Task: estimate the r2SCAN on HSE06 geometries result for Os_Si in 4H-silicon carbide (4H polytype, charge +2, spin 1, on the quasi-cubic site of Si, about C3v symmetry, nucleus: Os with 4 C at 1.94 Å, part of the defect and with the most spin) (remark: transition-metal guests' couplings missed their lab check; the orbital term is left out, and may be large; the isotropic part lacks core polarization; in a test radical the isotropic part was over 25% off the all-electron value).
Answer: b(¹⁸⁹Os) (with A∥ = a + 2b) 3.97 MHz

Task: estimate the r2SCAN on HSE06 geometries result for Os_Ti in rutile titanium dioxide (space group P42/mnm) (charge +2, spin 1, about C2h symmetry, nucleus: Os with 6 O at 1.87 to 1.95 Å, part of the defect and with the most spin) (remark: transition-metal guests' couplings missed their lab check; the orbital term is left out, and may be large; the isotropic part lacks core polarization; in a test radical the isotropic part was over 25% off the all-electron value).
Answer: b(¹⁸⁹Os) (with A∥ = a + 2b) 33.3 MHz

Task: estimate the HSE06 result for Os on Hf's site in monoclinic HfO2 (space group P21/c) (charge +3, spin 1/2, about C1 symmetry, nucleus: Os with 7 O at 1.83 to 2.16 Å, part of the defect and with the most spin) (remark: transition-metal guests' couplings missed their lab check; the orbital term is left out, and may be large; the isotropic part lacks core polarization; in a test radical the isotropic part was over 25% off the all-electron value).
Answer: b(¹⁸⁹Os) (with A∥ = a + 2b) 79.8 MHz

Task: estimate the HSE06 result for Os on Sn's site in rutile SnO2 (space group P42/mnm) (charge +3, spin 1/2, about D2h symmetry, nucleus: Os with 6 O at 1.85 to 1.89 Å, part of the defect and with the most spin) (remark: transition-metal guests' couplings missed their lab check; the orbital term is left out, and may be large; the isotropic part lacks core polarization; in a test radical the isotropic part was over 25% off the all-electron value).
Answer: b(¹⁸⁹Os) (with A∥ = a + 2b) -75.4 MHz